rhombohedral NiGaO$_{3}$ in R$\bar{3}$, rhombohedral, (001) slab, slab thickness = 8.8 Å
functional: PBEsol
surface energy: 0.95 J/m²

orthorhombic Be$_{2}$CdSe$_{3}$ in Fdd2, orthorhombic, (010) slab, slab thickness = 17.4 Å
functional: PBEsol
surface energy: 0.42 J/m²

monoclinic MnAuO$_{3}$ in P2$_{1}$/m, monoclinic, (100) slab, slab thickness = 17.8 Å
functional: GAM
remark: not the ground state; doubtful: it includes the strain energy of another functional's geometry
surface energy: 1.02 J/m²

LaSeO3F in P21/m, (010) surface, 3.7 Å film
functional: r2SCAN
surface energy: 0.49 J/m²